- PbZnSe2 (R3m, No. 160), nanosheet, 1 ML: PBE+D3(BJ) enthalpy of formation -0.29 eV/atom